Q: What does GGA-PBEsol give for In2Ga2AlAs5 (R3m)?
A: The energy of formation is -0.26 eV/atom.